DFT results

According to r²SCAN on r²SCAN+rVV10 geometries, the adsorbed product of the step N-H* + MoO2Cl2 → N-MoO2Cl* + HCl on θ-TaN(0001), with a full layer of NH in the places of the next N (coverage 1.12 per nm²) (remark: an idealized termination; the program warned about the relaxation's electronic state; the product may have lower forms) has a work function with the adsorbate present of 4.85 eV. At the r²SCAN ΔSCF on r²SCAN+rVV10 geometries level, a Cl atom (bonded to 3 Ru of the surface; one of 2 alike) of reacted WCl6 (split into Cl4W (on Ru) and 2 × Cl (on Ru)) on clean Ru(0001) surface (coverage 0.99 per nm²) (remark: its lab check passed, but had no case like this; other products may be lower) shows a BE(Cl 2p3/2) relative to the Fermi edge with single-line experimental calibration of 198.80 eV. According to PBEsol, Fe at an interstitial site in rutile SnO2 (#136) (in the lowest form on its migration path) (remark: the supercell may bias an open shell's anisotropy; not checked against measurements) has a minimum eigenvalue of the elastic dipole tensor P(q = +3), electron chemical potential at the VBM (positive for a defect that expands the host) of 8.2 eV, an intermediate principal component of the defect elastic dipole in charge state +3, Fermi energy at the valence-band maximum, positive for a defect that expands the host of 9.2 eV and a P_max(q = +3, EF = E_VBM), largest eigenvalue of the elastic dipole tensor (positive = expansion) of 16.6 eV. According to PBEsol ΔSCF on r²SCAN+rVV10 geometries, a C atom (in C6H14N; bonded to 3 H and C; one of 4 alike) of the adsorbed product of the step SiH3* → SiH2* + H* (earlier: SiH3(NiPr2) dissociates at its bond to NiPr2) on pristine anatase TiO2(101) (coverage 0.86 per nm²) (remark: not checked against measurements; the product may have lower forms) has a ΔEB(C 1s) relative to C coordinated by 3 H and one C in SiH3(NiPr2) gas of -0.70 eV. At the r²SCAN with semicore states level, a Ga atom (bonded to 5 O at 1.88 to 2.15 Å) in non-crystalline In-Ga oxide of metal composition In:Ga = 2:1 (defect-free, quenched sample 7) (remark: such values missed their lab check; a learned potential made the glass) shows a ⁷¹Ga QCC (C_Q) of 24.4 MHz. At the optB88-vdW//rev-vdW-DF2 level, SiH3Cl* on TaSi2(10-12) (Si-terminated) with 7.9 Br per nm² pre-adsorbed (1.53 nm² cell) (remark: the same calculation in rev-vdW-DF2 missed its lab check on clean surfaces; the surface itself rearranges; an adsorbed state may be short-lived; the layer has a lower arrangement that the search missed; may include a further rebuilding of the surface) shows a binding energy to the surface (negative if bound) of -0.35 eV. According to r2SCAN, an O atom (bonded to 1 In and 2 Zn; 3.20 Å from the defect) at interstitial H (charge -1; as a hydroxyl; nearest metals Ga at 2.4 Å, Ga at 2.5 Å, In at 2.6 Å, In at 2.7 Å and Zn at 3.2 Å) in amorphous InGaZnO_x (In/Ga/Zn molar ratio 3/1/2) (remark: not checked against measurements; a learned potential made the glass; it may ionize in a larger cell; metals trap two of the electrons, and in HSE06 such forms are almost never as stable as charge +1; without the cell's charged background, about 0.2 eV higher per unit of positive charge; with the core hole its sign may differ) has an initial-state chemical shift of the O 1s binding energy from its mean in the defect-free film of -0.13 eV and an initial-state O 1s core-level shift (CLS) from the same atom's binding energy in the pristine structure of 0.01 eV. At the ωB97M-V/C-PCM//B3LYP-D4 with no outer waters and a literature proton hydration energy level, the ionization of [Zn(C2H6O7P2)(H2O)4] in water to its conjugate base [Zn(C2H5O7P2)(H2O)4]⁻ and H⁺ (ligand, in any protonation state: 1-hydroxyethane-1,1-diphosphonate) (remark: the same calculation in ωB97M-V/SMD missed its lab check) shows a dissociation constant (pKa, 25 °C) of 7.0.